| compound | symmetry | system | functional | remark | work function [eV] |
|---|---|---|---|---|---|
| SrRhBi | P21/m | (100) surface, 10.9 Å film | PBEsol | - | 3.1 |
| Ca$_{2}$Ag$_{3}$In$_{2}$ | C2/m, #12 | (100)-oriented surface, 5.1 Å film | r2SCAN | - | 3.4 |
| ZrCuAl | P$\bar{6}$m2, #187 | (11$\bar{2}$0)-oriented surface, 4.2 Å film | r2SCAN+SOC | - | 4.2 |
| AgIn$_{2}$Sn$_{2}$ | I4mm, #107 | (100)-oriented surface, 13.0 Å film | PBEsol | - | 4.1 |
| NbMo$_{4}$ | Fmmm, #69 | (010)-oriented surface, 9.0 Å film | PBEsol | - | 4.6 |
| Ta5W4Zn | P4/mmm | (101) surface, 9.5 Å film | HSE06 | - | 3.9 |
| Pd$_{4}$Te | P$\bar{4}$2$_{1}$c, #114 | (001)-oriented surface, 8.6 Å film | vdW-DF2 | - | 5.1 |
| VPdTe$_{4}$ | - | free-standing 2D crystal | r2SCAN | doubtful | 4.7 |
| La2Cu6P3 | P-62m | (10-10) surface, 6.2 Å film | PBEsol | - | 2.9 |
| aluminum diboride (AlB$_{2}$) | - | film, in (10$\bar{1}$1) orientation,, about 10 Å thick, with In for the outermost Al | r2SCAN | doubtful | 3.4 |
| Sc4RhPd2Ga | R-3m | (10-10) surface, 4.0 Å film | HISS | - | 3.3 |
| V$_{2}$GeO$_{6}$ | C2/m, #12 | (100)-oriented surface, 20.6 Å film | PBEsol | - | 5.8 |